We ran PBEsol on a neutral oxygen vacancy (VO) (site 1 of 2) in tetragonal YSi2TaO8 in I-4m2, No. 119 (36-atom cell, chemical potentials of the pure elements) and found that its formation energy E_f is 5.33 eV.

We ran PBEsol+D3 on a 2D form of rhombohedral BiSbI6 in R3, No. 146 (thickness 1 layer) and found that its EA is 4.04 eV.